Formula  Space group  System  Theory  Remark  Result
the reaction IrF6(g) + 1/2 Si3H8(g) → IrSi(s) + 1/2 SiF4(g) + 4 HF(g)  -  -  ωB97M-V with measured sublimation enthalpies and rev-vdW-DF2's formation energy of the solid  this method missed its lab check  heat of reaction at 298 K (ΔH) -11.81 eV
NbSi2  P6222, hexagonal  vacancy-assisted Cu migration, occupying the Nb lattice site, associated with a missing Nb atom  r2SCAN meta-GGA  this method missed its lab check; an upper bound  diffusion activation energy at constant vacancy concentration 4.34 eV
an extra W atom in fluorosilicate glass (SiOF) with 7% F  -  charge +2, Fermi level at mid-gap, mean over cells' lowest sites  DD-PBE0 on r2SCAN geometries  not checked against measurements; the glass is a bond-switching model  dissolution energy with respect to a free W atom -1.87 eV
interstitial H near the interface of Al2O3 on cation-terminated In0.5Ga0.5As(001)  -  0.6 Å into the amorphous Al2O3 from interface 1, the upper cation-terminated (001) face of In0.5Ga0.5As against Al2O3, bonded to 1 O at charge +1, bonded to 1 O at charge -1  HSE06 hybrid DFT  one site in one model; shallow levels aren't counted  stable charge state across the In0.5Ga0.5As band gap 1 e